## HfZrSi2SeS (space group P4mm)
DFT-PBEsol results
remark: doubtful
energy of mixing from HfZrSi2S2 and HfZrSi2Se2 in the P4mm structure: 10.08 meV/atom